Computed values

* (010) Sc₂NiAs surface (space group Amm2), 7.3 Å thick film: MACE-MPA-0 (machine-learned potential) E_surf 1.40 J/m^2
* (110) MgYHgTl surface (space group F4̄3m), 15.3 Å thick film: HISS+SOC (remark: doubtful: it includes the strain energy of another functional's geometry) E_surf 0.81 J/m^2
* MoGeSi (space group P4/mmm), (110) surface, 9.2 Å film: LDA (remark: doubtful: it includes the strain energy of another functional's geometry) E_surf 2.31 J/m^2
* (001) NdSF surface (space group P4/nmm), 13.6 Å thick film: r2SCAN (remark: doubtful: the cell isn't fully relaxed) E_surf 0.57 J/m^2